First-principles data

According to PBEsol (partly with r2SCAN force constants) + T-matrix and Boltzmann transport, a S-on-P substitution in zinc-blende BP (+1 charge state, 1 × 10²⁰ defects per cm³, excluding phonon scattering by free carriers) (remark: the same calculation in r2SCAN missed its lab check on dopants that give free carriers) has a κL reduction at 300 K of 4.0 % and a 300 K thermal resistivity rise due to defects of 0.084 m K/kW. At the HSE level, the Au interstitial in beta-Si3N4 (net magnetization 1 μB (q = 0), 0 μB (q = -1)) (remark: such values missed their lab check) shows a Franck–Condon relaxation energy in charge state 0 after a vertical transition from charge state -1 of 0.84 eV, a mean number of phonons emitted (Huang–Rhys factor) on relaxing in charge state 0 from the charge -1 geometry of 13, an effective phonon energy ħΩ in charge state 0, along the 0/-1 configuration coordinate of 58 meV, a Franck–Condon relaxation energy in charge state -1 after a vertical transition from charge state 0 of 0.86 eV, a mean number of phonons emitted (Huang–Rhys factor) on relaxing in charge state -1 from the charge 0 geometry of 13 and an effective phonon energy ħΩ in charge state -1, along the 0/-1 configuration coordinate of 59 meV. At the DFT-LDA level, polar orthorhombic (Pca21) Hf0.5Zr0.5O2 with Y on 12.5% of the cation sites and compensating vacancies on 3.12% of the O sites (stress-free, one quasi-random Hf14Zr14Y4O62 cell) shows a mean static relative permittivity at constant strain of 25.1, an ε11^S (static, a = long axis) of 20.9, a strain-clamped static dielectric constant εbb of 25.0 and an ε33^S (static, polar axis c) of 29.3. According to HSE, one F atom replacing one O atom in amorphous In-Ga oxide (In:Ga atomic ratio 1:5) (site average) (remark: a learned potential made the glass; not checked against measurements) has a reaction energy ΔE for V_O (charge 0) + ½F2 → filled site (charge +1) with EF at the conduction band minimum (negative if favourable) of -4.06 eV and a reaction energy ΔE for V_O (charge +2) + ½F2 → filled site (charge +1) with EF at the conduction band minimum (negative if favourable) of -4.99 eV. At the HSE06 on r2SCAN geometries level, an O atom (bonded to 2 Ga and 1 Zn at 1.83 to 2.00 Å) in amorphous InGaZnO_x (In/Ga/Zn molar ratio 2/3/1) (defect-free, melt-quenched sample 1) (remark: such values missed their lab check; a learned potential made the glass) shows an oxygen-17 quadrupolar coupling C_Q of 4.35 MHz. At the scalar-relativistic MP2 level, a single gas-phase pair of neutral B and Mn atoms (pair energy minus the sum of the isolated-atom energies, lowest state found) (remark: not checked against measurements) shows an interatomic potential energy U(r) at r = 0.8 Å of 51.36 eV, an interatomic potential energy U(r) at r = 1 Å of 15.94 eV, an interatomic potential energy U(r) at r = 1.1 Å of 8.769 eV, an interatomic potential energy U(r) at r = 1.2 Å of 4.559 eV, an interatomic potential energy U(r) at r = 1.3 Å of 1.660 eV and an interatomic potential energy U(r) at r = 1.6 Å of 0.850 eV. According to ωB97M-V//r2SCAN+rVV10, the ligand transfer F* + SiBr4 → Br* + SiFBr3, which hands Br to a top Ga atom (originally bonded to 3 F and 2 O) on (010) surface of fluorinated β-Ga2O3, 11.6 F atoms/nm² (in-plane supercell area: 1.37 nm2) (remark: r2SCAN+rVV10 missed its lab check on barriers; the saddle covers only part of the step; the surface is metastable, as it has a lower form) has an activation energy from the adsorbed state of 0.70 eV, a ΔETS (relative to the separated reactants) of -0.16 eV, a backward barrier from the adsorbed product state of 1.47 eV and an effective barrier including desorption, defined as the largest rise from any state to a later state of 0.73 eV. At the HSE06 at r2SCAN's lattice level, the O self-interstitial neighboring a C-on-Al substitution in alpha-Al2O3 (charge +2, C1 symmetry, local vibrational mode: the 2nd highest of 5) (remark: its lab check passed, but had no case like this) shows a harm. freq. of 1149 1/cm. At the HSE06 ΔSCF on r2SCAN geometries level, an Y vacancy defect neighboring a F-on-O substitution in cubic Y2O3 (Ia-3) (charge -2, on the Y site with 6 O at 2.28 Å, atom: O with 3 Y at 2.13 to 2.24 Å, 2.6 Å from the defect) (remark: such values missed their lab check) shows an O 1s XPS chemical shift relative to the defect-free host of -1.33 eV. According to rev-vdW-DF2, an ordered monolayer of the thiol C11H24S (R-SH → RS* + ½ H2, R = undecyl) on bare Pt(111) (3.75 molecules per nm², 1 per cell) (remark: this kind of calculation missed its lab check) has a monolayer thickness (top atom of the uncoated surface to top atom of the molecules, excluding H) of 11.5 Å. At the r2SCAN with semicore states level, a Ga atom (bonded to 5 O at 1.83 to 1.98 Å) in low-density amorphous InGaZnO4 (5.53 g/cm³) (defect-free, melt-quenched sample 5) (remark: such values missed their lab check; a learned potential made the glass) shows a C_Q(⁷¹Ga) of -7.1 MHz. According to B2GP-PLYP-D3(BJ)//ωB97X-D3(BJ), gaseous Ga(NMe2) (name: (dimethylamido)gallium) has a vertical IP of 7.98 eV.